Simulation summary

Task: estimate the r2SCAN with spin–orbit coupling result for tetragonal Co4YCaGe4 [P4/mmm, tetragonal].
Answer: orbital magnetic moment of cobalt with spins along c 0.055 μB and orbital magnetic moment of cobalt with spins along the a axis 0.054 μB

Task: estimate the DFT-r2SCAN result for the 197Au Mössbauer spectrum of PtAuSb4 [P21/c].
Answer: quadrupolar splitting for Au -0.21 mm/s, electric field gradient (EFG) Vzz at gold nuclei -1.84 ×10²¹ V/m² and quadrupole asymmetry parameter for gold 0.80

Q: What does HSE06 with spin–orbit coupling give for triclinic C12H2AgBr2N4 [P-1, triclinic]?
A: The undoped Seebeck coefficient along the second-best conducting direction at 600 K is -11 μV K⁻¹ and the undoped Seebeck coefficient along the second-best conducting direction at 900 K is 11 μV K⁻¹.

Task: estimate the GW (G0W0@HSE06) result for hexagonal AgSrAs [P6_3/mmc, hexagonal].
Answer: theoretical band gap Eg 0.47 eV

Task: estimate the r2SCAN+U shifted to the HSE06 gap result for monoclinic RhNi3Li2O8 [C2/m, monoclinic].
Answer: direct absorption coefficient at 589 nm 15 per μm and theoretical maximum power conversion efficiency of a 0.5 μm thick solar cell from direct absorption 32.8 %

Task: estimate the r2SCAN with spin–orbit coupling result for tetragonal Ga2NiCo [P4/mmm, tetragonal].
Answer: MCA constant 0.15 MJ/m³, magnetocrystalline energy 0.043 meV per magnetic atom, μ₀H_K 1.3 T, κ (magnetic hardness) 1.48 and theoretical (BH)_max 17 kJ/m³

Q: What does DFT-r2SCAN give for the Yb3Ge5/GaN(0001) interface?
A: The interface energy E_int is 1.64 J m⁻².

Q: What does r2SCAN+rVV10 with HSE06 band edges give for the S self-interstitial in orthorhombic Cd4Te3S [Pmm2, orthorhombic] (in the growth that favours it most)?
A: The formation energy at the VBM for charge state +2 is 1.58 eV.